Calculated properties

crystal	symmetry	case	theory	remark	result
Zr₃AlO	Cmcm	-	r2SCAN+rVV10	-	density ρ 6.14 g cm⁻³; E_compound − E_competing phases 3 meV per atom; E_coh per atom 6.33 eV atom⁻¹; N(EF) 0.48 per eV per atom
Cr2F5	C2/c	-	r2SCAN+rVV10 with the gap of HSE06, with independent particles	-	imaginary refractive index k of the film at 193 nm 0.06; index of refraction of the film at 193 nm 1.61
CaMg₂Al₂N₄	Cm	-	HSE06	-	average volume per atom 12 Å^3/atom
Li4Ba3As4	Immm	(110) surface	r2SCAN	-	surface energy σ 0.6 J m⁻²
CdIn₃AsTe₄	P1	-	r2SCAN	-	r2SCAN Boltzmann-transport lattice thermal conductivity κl along the best-conducting direction at 300 K 3.37 W/(m·K); increase in κL from natural abundance to isotopically pure at 300 K in r2SCAN 0.78 %
Al₂TiO₅	Pnma	-	r2SCAN	-	average volume per atom 10 Å^3/atom
Ba₂IrZn	R3m	-	r2SCAN+rVV10	-	K0 22 GPa
MgCN₂	R-3m	-	Boltzmann equation in r2SCAN	-	wave-like tunneling fraction of the lattice thermal conductivity at 300 K from the Boltzmann transport equation with r2SCAN 1.05 %; ratio of largest to smallest principal lattice thermal conductivity at 300 K from the phonon Boltzmann equation at the r²SCAN level 1.22; minimum over directions of the lattice thermal conductivity κl at 300 K from r2SCAN Boltzmann transport 23.76 W/(m·K); mean relative phonon linewidth at 300 K (BTE, r2SCAN) 1.11 %; Tr(κL)/3 (r2SCAN, T = 300 K) 25.48 W/(m·K)
alpha-Mg₂V₂O₇	-	-	HSE06	-	calculated energy gap 4.8 eV
Hf₃InC₂ MAX phase	-	-	r2SCAN	-	K0 160 GPa
ZrTi2O6	P1	-	r2SCAN	-	modulus of elasticity in shear 68 GPa; E-modulus 180 GPa
Cd₃BeO₄	Pmn2₁	-	r2SCAN	-	density ρ 6.46 g cm⁻³; E_compound − E_competing phases 107 meV per atom; E_coh per atom 3.88 eV atom⁻¹
Sc₂S	Pnma	wavelength: 633, thickness: 10	r2SCAN, for the best-conducting or the mean polarisation	above a zero of ε1 at 2.63 eV that is too damped to count	energy ħω_pl of the lowest plasma resonance (highest-conductivity or mean polarisation) 17.53 eV
Sc₃Mg₂Pd₃	P6₃/mcm	(11-22) face	r2SCAN	-	work function φ 3.6 eV
Mg₃NiO₄	Pm-3m	-	derived from displacements and Berry phases for the dielectric response (r2SCAN+U)	-	mean infrared-active phonon frequency 403 cm⁻¹
Na2Sn	Cmcm	-	r2SCAN	-	magnetization M 0.0 μB/atom
Ga₄V₂O₉	P-3c1	temperature: 300, mass of: V, mass: 69.7	Boltzmann equation in r2SCAN+U, with V's mass set to 69.7	without scattering by spins	average lattice thermal conductivity at 300 K (BTE, r2SCAN+U) with the atomic mass of one element changed 6.23 W/(m·K); κL along the highest-κL direction with one element's mass modified (BTE, r²SCAN+U, 300 K) 8.59 W/(m·K); minimum over directions of the lattice thermal conductivity κl at 300 K from r2SCAN+U Boltzmann transport with mass substitution on one element 5.04 W/(m·K); ratio of κph in the most conductive direction to that in the least conductive at 300 K with one element assigned a different mass (BTE, r2SCAN with Hubbard U) 1.70; mean lattice thermal conductivity κl at 300 K with all elements monoisotopic and one assigned a different mass (Boltzmann transport, r2SCAN with a Hubbard U) 6.30 W/(m·K); a-axis phonon thermal conductivity κph at T = 300 K (Boltzmann transport, r2SCAN with Hubbard U, one element's mass artificially changed) 5.04 W/(m·K)
Ag₂ZnGeTe₄	I-4	temperature: 300	HSE06	-	κL along c at 300 K (HSE06, phonon BTE) 1.61 W/(m·K)
Zr6C2N	C2/m	(131) surface	r2SCAN	-	work function φ 3.6 eV
Pt₃TlAs	P4mm	-	the Boltzmann equation for a metal (r2SCAN, scaled by Ziman's formula, with PBEsol's spin-orbit correction)	-	Ziman resistivity ρe-ph at T = 77 K (r²SCAN plus SOC correction, if any) 4.80 micro-ohm cm
NaNdO₂	I4₁/amd	temperature: 300, carriers: electrons, doping: 19	AMSET in r2SCAN with spin-orbit coupling	-	AMSET-calculated electron mobility μe at 300 K 59 cm² V⁻¹ s⁻¹; Seebeck coefficient calculated with AMSET at 300 K and an electron concentration of 10¹⁹ cm⁻³ -147 μV K⁻¹; peak n-type thermoelectric power factor S²σ at 300 K from AMSET 3.1 μW/(cm K²)
Ag3TeSe4	Cmmm	-	r2SCAN+rVV10	-	minimum plasma energy ħω_p over all directions 4.25 eV; highest Drude plasma frequency along any direction 4.40 eV; intraband plasma frequency for a-axis polarisation 4.40 eV; plasma frequency along the b axis 4.25 eV; plasma frequency ωp along c 4.27 eV; √⟨v_F²⟩ 5.88 10⁵ m/s
Zn₂TeS	Cm	-	HSE06	-	average volume per atom 24 Å^3/atom
BaZnPF	P4/nmm	-	a fit to the RPA's screening (on r2SCAN's bands)	-	screening wave vector 1.27 Å⁻¹